Formula, Case, Theory, Shortest bond from adsorbate C to surface Mg [Å], Shortest bond from adsorbate Al to surface O [Å], Largest change in Al-C bond length on adsorption [Å]
TMA precursor adsorbed on bare MgO(100), "intact molecule, surface coverage 0.71 nm^-2", r2SCAN+rVV10, 2.53, 1.86, 0.054